First-principles data

| crystal | symmetry | theory | remark | formation energy from the elements [eV/atom] | experiment |
|---|---|---|---|---|---|
| Ge9Sn | R3m | DFT (PBEsol) | - | 0.03 | - |
| Cu2GaAlO4 | No. 12 | DFT-LDA | - | -1.93 | - |
| NaAuCl2 | Amm2 | DFT (PBE) | doubtful: it includes the strain energy of another functional's geometry | -0.80 | - |
| TiTaPt2Si4 | No. 10 | DFT (r2SCAN) | doubtful: it includes the strain energy of another functional's geometry | -0.52 | - |
| rutile hafnium(IV) oxide | - | DFT (PBE) | - | -3.46 | HfO2 (phase not stated): formation enthalpy = -1145.5 kJ/mol |
| erbium orthoniobate | No. 119 | DFT (PBEsol) | - | -2.99 | - |
| Cd2BiPTe6 | No. 157 | PBE+D3(BJ) | - | -0.03 | - |
| Ge3SSeTe | No. 44 | DFT (PBEsol) | - | -0.18 | - |
| InGaS2 | No. 186 | PBE+D3 | doubtful: it includes the strain energy of another functional's geometry | -0.63 | - |
| VW2Ge3Si3 | No. 107 | PET-OMat-S (machine-learned potential) | - | -0.15 | - |
| In2CdF4 | I4/mmm | r2SCAN+rVV10 | - | -1.99 | - |
| PbSnSSe | P4/mmm | PET-OMat-S (machine-learned potential) | - | -0.48 | - |
| ZrTiS4 | No. 164 | DFT (PBE) | doubtful: it includes the strain energy of another functional's geometry | -1.38 | - |
| LaNdH6 | No. 166 | PET-OMat-S (machine-learned potential) | - | -0.58 | - |
| HfWO5 | No. 31 | DFT (r2SCAN) | doubtful: it includes the strain energy of another functional's geometry | -2.84 | - |
| TiSnS4 | No. 164 | DFT-LDA | doubtful: it includes the strain energy of another functional's geometry | -0.95 | - |